Simulation summary

tetragonal strontium platinum phosphide SrPt3P (#107) / GGA-PBEsol / average volume per atom 17.8 A^3/atom